Simulation summary

| Compound | Case | Method | Remark | Indium-115 quadrupolar coupling C_Q [MHz] |
|---|---|---|---|---|
| amorphous mixed oxide of indium, gallium and zinc in the atomic proportions 10:1:1 | In atom (bonded to 5 O; 3.78 Å from the defect) at an O vacancy (charge +2; the missing O was bonded to 4 In; nearest metals In at 2.2 Å, In at 2.4 Å, In at 2.7 Å, In at 2.8 Å and In at 3.5 Å) | HSE06 on r2SCAN geometries | such values missed their lab check, which had only other elements; a learned potential made the glass | 204 |